{"compound": "ZrO2:Ge in the polar orthorhombic phase at 6.25% cation substitution, the dopants filling adjacent (010) cation planes in turn", "system": "supercell of Zr30Ge2O64, σij = 0 for all components", "method": "DFT (PBEsol)", "remark": "not checked against measurements", "mean high-frequency relative permittivity": 5.45}
{"compound": "ZrO2:(La,Ta) in the polar Pca2₁ phase, on 3.12% and 3.12% of cation sites respectively", "system": "zero pressure, one Zr30LaTaO64 SQS", "method": "DFT-LDA", "remark": "not checked against measurements", "mean high-frequency relative permittivity": 5.51}
{"compound": "tetragonal (P42/nmc) Hf0.5Zr0.5O2 with La on 6.25% of the cation sites and compensating vacancies on 1.56% of the O sites", "system": "clamped to the polar phase's (001) plane at -2% biaxial strain, in its own lowest orientation, one quasi-random Hf15Zr15La2O63 cell", "method": "DFT (PBEsol)", "remark": "not checked against measurements", "mean high-frequency relative permittivity": 5.36}
{"compound": "charge-compensated La-doped tetragonal Hf0.75Zr0.25O2 (P42/nmc) with La on 12.5% of cation sites and vacancies on 3.12% of O sites", "system": "zero pressure, one Hf21Zr7La4O62 SQS", "method": "r2SCAN meta-GGA", "remark": "not checked against measurements; the tetragonal cell is distorted, and is tetragonal only on average; nearer to cubic than to tetragonal", "mean high-frequency relative permittivity": 4.75}
{"compound": "ZrO2, tetragonal, S.G. P42/nmc, cation sites 3.12% Al and 3.12% Ta", "system": "zero pressure, one Zr30AlTaO64 SQS", "method": "r2SCAN meta-GGA", "remark": "not checked against measurements", "mean high-frequency relative permittivity": 5.02}
{"compound": "charge-compensated La-doped tetragonal Hf0.5Zr0.5O2 (P42/nmc) with La on 6.25% of cation sites and vacancies on 1.56% of O sites", "system": "zero pressure, one Hf15Zr15La2O63 SQS", "method": "HSE06 hybrid DFT", "remark": "not checked against measurements; the tetragonal cell is distorted, and is tetragonal only on average", "mean high-frequency relative permittivity": 4.53}
{"compound": "charge-compensated Tm-doped tetragonal ZrO2 (P42/nmc) with Tm on 12.5% of cation sites and vacancies on 3.12% of O sites", "system": "zero pressure, one Zr28Tm4O62 SQS", "method": "r2SCAN meta-GGA", "remark": "not checked against measurements", "mean high-frequency relative permittivity": 4.93}
{"compound": "polar orthorhombic (Pca21) HfO2 with Al on 6.25% of the cation sites, Ti on 3.12% of the cation sites and compensating vacancies on 1.56% of the O sites", "system": "stress-free, one quasi-random Hf29Al2TiO63 cell", "method": "r²SCAN+rVV10", "remark": "not checked against measurements", "mean high-frequency relative permittivity": 4.68}
{"compound": "charge-compensated Sr-doped tetragonal Hf0.5Zr0.5O2 (P42/nmc) with Sr on 3.12% of cation sites and vacancies on 1.56% of O sites", "system": "epitaxial constraint: polar phase (001), biaxial strain -3%, orientation of lowest energy for this phase, 1 SQS, Zr16Hf15SrO63", "method": "r2SCAN meta-GGA", "remark": "not checked against measurements; the tetragonal cell is distorted, and is tetragonal only on average; the atoms moved further after the cell was relaxed, which leaves some stress", "mean high-frequency relative permittivity": 4.83}
{"compound": "tetragonal P42/nmc HfO2 with Ce substituting 12.5% of the cations", "system": "epitaxial constraint: polar phase (111), biaxial strain 0%, orientation of lowest energy for this phase, 1 SQS, Hf28Ce4O64", "method": "DFT-LDA", "remark": "not checked against measurements; the tetragonal cell is distorted, and is tetragonal only on average", "mean high-frequency relative permittivity": 5.57}
{"compound": "tetragonal (P42/nmc) ZrO2 co-doped with Gd on 12.5% and Si on 6.25% of the cation sites, with compensating vacancies on 3.12% of the O sites", "system": "zero pressure, one Zr26Gd4Si2O62 SQS", "method": "r2SCAN meta-GGA", "remark": "not checked against measurements; the tetragonal cell is distorted, and is tetragonal only on average", "mean high-frequency relative permittivity": 4.83}
{"compound": "tetragonal (P42/nmc) Hf0.5Zr0.5O2 with Ta on 3.12% of the cation sites and N on 1.56% of the anion sites", "system": "stress-free, one quasi-random Zr16Hf15TaO63N cell", "method": "DFT (PBEsol)", "remark": "not checked against measurements", "mean high-frequency relative permittivity": 5.47}
{"compound": "tetragonal P42/nmc HfO2 with Ce substituting 6.25% of the cations", "system": "epitaxial constraint: polar phase (111), biaxial strain +3%, orientation of lowest energy for this phase, 1 SQS, Hf30Ce2O64", "method": "DFT-LDA", "remark": "not checked against measurements; the tetragonal cell is distorted, and is tetragonal only on average", "mean high-frequency relative permittivity": 5.32}
{"compound": "tetragonal P42/nmc ZrO2 co-doped with Al on 6.25% of cation sites and F on 3.12% of anion sites", "system": "zero pressure, one Zr30Al2O62F2 SQS", "method": "r²SCAN+rVV10", "remark": "not checked against measurements", "mean high-frequency relative permittivity": 4.92}
{"compound": "tetragonal P42/nmc ZrO2 with Ce substituting 6.25% of the cations", "system": "epitaxial constraint: polar phase (001), biaxial strain 0%, orientation of lowest energy for this phase, 1 SQS, Zr30Ce2O64", "method": "r2SCAN meta-GGA", "remark": "not checked against measurements", "mean high-frequency relative permittivity": 5.18}
{"compound": "charge-compensated Sr-doped tetragonal Hf0.5Zr0.5O2 (P42/nmc) with Sr on 3.12% of cation sites and vacancies on 1.56% of O sites", "system": "zero pressure, one Zr16Hf15SrO63 SQS", "method": "HSE06 hybrid DFT", "remark": "not checked against measurements; the tetragonal cell is distorted, and is tetragonal only on average", "mean high-frequency relative permittivity": 4.51}